Task: estimate the PBEsol result for Th4O4Se3S [I4mm].
Answer: formation energy from the elements -3.0 eV per atom

Task: estimate the PBE result for Cd3MgO4 [Amm2] (remark: doubtful: it includes the strain energy of another functional's geometry).
Answer: formation energy from the elements -1.4 eV per atom

Task: estimate the SCAN result for GaAlIn2S6 [R3] (remark: doubtful: it includes the strain energy of another functional's geometry).
Answer: formation energy from the elements -0.8 eV per atom

Q: What does LDA give for MoCoS2Se2 [Cm]?
A: The formation energy from the elements is -0.5 eV per atom.

Task: estimate the PBE+D3(BJ) result for TiZrS2Se2 [P-3m1].
Answer: formation energy from the elements -1.4 eV per atom

Task: estimate the PBE result for B6As2PSb3 [P31m].
Answer: formation energy from the elements 0.2 eV per atom

Task: estimate the LDA result for GeBiSbTe4 [R3m] (remark: doubtful: it includes the strain energy of another functional's geometry).
Answer: formation energy from the elements -0.1 eV per atom

Task: estimate the PBEsol result for AlGaO3 [R-3c].
Answer: formation energy from the elements -2.4 eV per atom

Task: estimate the rVV10 result for MoWTe4 [Pmmn].
Answer: formation energy from the elements -0.1 eV per atom

Q: What does PBEsol give for Nb3Hf5C8 [P4/mmm]?
A: The formation energy from the elements is -0.9 eV per atom.

Task: estimate the MACE-MPA-0 (machine-learned potential) result for ZrHf5C3N3 [Cm].
Answer: formation energy from the elements -1.3 eV per atom

Q: What does MACE-MPA-0 (machine-learned potential) give for NiRuTa4 [I422]?
A: The formation energy from the elements is -0.2 eV per atom.

Q: What does PET-OMAD-S (machine-learned potential) give for a sheet of GeBi2Te4 [R-3m] (1 layer) (remark: doubtful: it includes the strain energy of another functional's geometry)?
A: The formation energy from the elements is -0.2 eV per atom.

Q: What does PBE give for PtAuGe8 [C222] (remark: doubtful: it includes the strain energy of another functional's geometry)?
A: The formation energy from the elements is 0.0 eV per atom.

Task: estimate the PET-OMat-S (machine-learned potential) result for TiMo [C2/m].
Answer: formation energy from the elements -0.1 eV per atom

Task: estimate the PBE+D3(BJ) result for SnTiSe4 [C2/m].
Answer: formation energy from the elements -0.7 eV per atom

Q: What does PBE+D3 give for GaIn5P5Sb [P3m1]?
A: The formation energy from the elements is -0.2 eV per atom.

Task: estimate the r2SCAN result for Cu2SSe [P3m1] (remark: doubtful: it includes the strain energy of another functional's geometry).
Answer: formation energy from the elements -0.2 eV per atom

Q: What does r2SCAN give for Ag3CuI4 [P-43m] (remark: doubtful: it includes the strain energy of another functional's geometry)?
A: The formation energy from the elements is -0.4 eV per atom.

Q: What does PBE give for ZnCoMn2F8 [P2/m]?
A: The formation energy from the elements is -2.1 eV per atom.

Task: estimate the PET-OMAD-S (machine-learned potential) result for Zr3RhCu2 [Cmmm].
Answer: formation energy from the elements -0.3 eV per atom

Q: What does r2SCAN give for ScLaGe2Si2 [P2] (remark: doubtful: it includes the strain energy of another functional's geometry)?
A: The formation energy from the elements is -0.5 eV per atom.

Task: estimate the PET-OMAD-S (machine-learned potential) result for SnPbCs2Br3Cl3 [Cmmm].
Answer: formation energy from the elements -1.4 eV per atom

Q: What does PBEsol give for In4CdZnS8 [F-43m]?
A: The formation energy from the elements is -0.6 eV per atom.